Simulation summary

crystal & space group & theory & formation energy [eV/atom] \\
\hline
BaAlSi₄O₃N₅ & Cmc2₁, #36 & r2SCAN & -2.02 \\
AsP2 & C2/m & r2SCAN+rVV10 & 0.12 \\
CsCu₂Br₂Cl & Cmcm, #63 & r2SCAN+rVV10 & -1.01 \\
C₃H₅CdCl₃N₂ & C2/c, #15 & r2SCAN+rVV10 & -0.47 \\
Sr₂Ni₅Si₄ & C2/m, #12 & r2SCAN & -0.57 \\
ZnCoI₄ & I4₁/a, #88 & r2SCAN+U+rVV10 & -0.47 \\
BaCuSnSb & Cmcm, #63 & r2SCAN+rVV10 & -0.60 \\
Ti₁₂In₃Ge & Pmmm, #47 & r2SCAN & -0.24 \\
HfV₂H₄ & I4₁/a, #88 & r2SCAN & -0.35 \\
β-AgCuPO₄ & - & r2SCAN & -1.50 \\
YNi2Ge & P63/mmc & r2SCAN & -0.60 \\
CaYPdCu & Amm2, #38 & r2SCAN & -0.49 \\
C4H10Cl4HfSe2 & P21 & r2SCAN+rVV10 & -0.62 \\
Cr₄OF₁₁ & C2, #5 & r2SCAN+U & -2.89 \\
YbPtIn4 & Cmcm & r2SCAN & -0.60 \\
CuPd₃F₉ & Cc, #9 & r2SCAN & -1.40 \\
Fe₂NiAu & P4/mmm, #123 & r2SCAN & 0.00 \\
Ca₄Au₂Ge & R3̄m, #166 & r2SCAN & -0.71 \\
YbSiO₃ & Pm3̄m, #221 & r2SCAN & -2.96 \\
La₂ZnIn & Pmm2, #25 & r2SCAN & -0.47 \\
Th₂CoAu & P2₁/m, #11 & r2SCAN & -0.43 \\
K2SrPaSe4 & P2/m & r2SCAN+rVV10 & -1.83 \\
La₈CoRuPd₂ & P2/m, #10 & r2SCAN & -0.31 \\
ordered Cd₀.₅Zn₀.₅Ga₂S₄ & P4̄, #81 & r2SCAN & -0.86 \\
C14H10O2N2Cl2 & P-1 & r2SCAN+rVV10 & -0.12 \\
YCuSe₂ & Pnma, #62 & r2SCAN & -1.42 \\
AgTe4Se7 & Cm & r2SCAN+rVV10 & 0.06 \\
sulfuric acid monohydrate ((H₃O)HSO₄) & P2₁2₁2₁, #19 & r2SCAN+rVV10 & -1.21 \\
Ba₄SiI₄ & C2/m, #12 & r2SCAN+rVV10 & -1.58 \\
Hf3PdN & Cmcm & r2SCAN & -1.15 \\
CaCo₄Sb₁₂ & Im3̄, #204 & r2SCAN & -0.20 \\
CsTl2NpI8 & P-1 & r2SCAN+U & -1.03 \\